Computed values

Q: What does r2SCAN+DMFT at 600 K with a fixed double counting give for rhombohedral Th2Mn6NiPtP24 in R-3, rhombohedral (double counting: fixed, bands: r2scan, kelvin: 600) (remark: with mostly assumed scattering)?
A: The paramagnetic DMFT electronic thermal conductivity at 600 K is 3.5 W/m·K.

Q: What does r2SCAN+rVV10 give for triclinic BaBi2O4 in P-1, triclinic?
A: The density ρ is 7.91 g/cc, the energy relative to competing phases is 58 meV per atom and the cohesive energy is 4.49 eV atom⁻¹.

Task: estimate the isotropic Eliashberg theory in r2SCAN result for Y4N3 in I-43m (spin-orbit: if heavy).
Answer: isotropic Eliashberg Tc (r2SCAN, SOC-corrected where applicable) 0.0 K

Q: What does r2SCAN+rVV10 give for KZn2Bi2 in I4/mmm?
A: The shear modulus G is 13 GPa and the Young's modulus is 33 GPa.

Q: What does r2SCAN+rVV10 give for orthorhombic ordered Ir2Te0.5Se2.5 in P21212, orthorhombic?
A: The shear modulus G is 82 GPa and the Young's modulus is 210 GPa.

Task: estimate the DFT-r2SCAN result for tetragonal TaVIr2Si2 in P-4m2, tetragonal.
Answer: B0 222 GPa

Q: What does r2SCAN+rVV10 give for tetragonal Sn5PoTe4 in I4/m, tetragonal?
A: The shear modulus G is 32 GPa and the Young's modulus is 77 GPa.

Task: estimate the DFT-r2SCAN result for KCo2Te2 in Cmmm.
Answer: density ρ 5.42 g/cc, energy relative to competing phases 86 meV per atom and cohesive energy 3.34 eV atom⁻¹

Task: estimate the DFT-HSE06 result for orthorhombic TlCu2NbS4 in Ama2, orthorhombic.
Answer: magnetic moment 0.00 μB per atom

Q: What does DFT-r2SCAN give for Hf2Rh5PtB in I4mm?
A: The average volume per atom is 14.3 Å^3/atom.

Task: estimate the r2SCAN+rVV10 result for orthorhombic CuBe2BS4(010) in Pmn21, orthorhombic.
Answer: surface energy σ 0.69 J/m^2

Task: estimate the DD-r2SCANH with spin-orbit coupling result for tetragonal CdBe3Te4 in P-4m2, tetragonal.
Answer: calculated energy band gap 2.61 eV

Task: estimate the a thermal average over PBEsol's bands (fitted to HSE06's) result for MgZn7Se8 in F-43m.
Answer: HSE06 conductivity effective mass of electrons 0.148 m0

Task: estimate the DFT-r2SCAN result for CaTaSi4C2N5 in Cmc21.
Answer: density ρ 4.91 g/cc, energy relative to competing phases 106 meV per atom and cohesive energy 6.24 eV atom⁻¹

Q: What does r2SCAN+rVV10 give for monoclinic Sn2BNSe2(100) in P21, monoclinic?
A: The surface energy σ is 0.15 J/m^2.

Task: estimate the DFT-r2SCAN result for tetragonal MoOF4 in P4/n, tetragonal.
Answer: magnetic moment 0.00 μB per atom